First-principles data

| compound | space group | method | remark | E_f [eV per atom] |
|---|---|---|---|---|
| Gd₄Rb₃CsSe₈ | R3̄m, rhombohedral | PET-OMat-S (machine-learned potential) | - | -1.7 |
| Fe₂Mn₃Ge₃ | Fmmm, orthorhombic | TM | doubtful: it includes the strain energy of another functional's geometry | -0.2 |
| Ga₆NiLa₂ | Fm3̄m, cubic | MACE-MPA-0 (machine-learned potential) | - | -0.6 |
| NiMnCaP₂ | I4̄m2, tetragonal | PBEsol | - | -0.9 |
| Cs2SrZn2S4 | C2/m | HSE06 | - | -1.4 |
| Hf4Te7S | P3m1 | rVV10 | - | -0.9 |
| Zn₆S₅Se | C222, orthorhombic | SG4 | - | -0.7 |
| Al₆RhIrNb₄ | P3̄m1, trigonal | MS-B86bl | - | -0.6 |
| Sc6N5 | C2/m | LDA | doubtful: it includes the strain energy of another functional's geometry | -2.1 |
| Hg₄CdSeSTe₃ | Pm, monoclinic | MS-PBEl | doubtful: it includes the strain energy of another functional's geometry | -0.2 |
| Pt5Au4 | I4/mmm | PBEsol | - | 0.1 |
| CuSrGe | P6₃/mmc, hexagonal | PET-OMat-S (machine-learned potential) | - | -0.4 |